Crystal  Symmetry  Theory  Formation energy [eV/atom]
NiPtZn₃  #15  DFT-r2SCAN  -0.38
Te₃Se  #12  r2SCAN+rVV10  0.08
C₁₁H₁₀AgN₃O₃  #13  r2SCAN+rVV10  -0.08
Hf₂Rh₃Sn  #164  DFT-r2SCAN  -0.85
K₄CoP₂S₈  #2  r2SCAN+rVV10  -0.96
Li₃FeAl₂O₆  #12  r2SCAN+U  -2.65
Mn2Pd2PtAu2  C2/m  DFT-r2SCAN  -0.41
Ag₂TcI₆  #148  r2SCAN+rVV10  -0.24
SrPdCuAl  #160  DFT-r2SCAN  -0.53
RhPdPt  #59  DFT-r2SCAN  -0.02
Ca₂UPuN₄  #10  DFT-r2SCAN  -1.54
PtB (platinum monoboride)  #166  DFT-r2SCAN  -0.20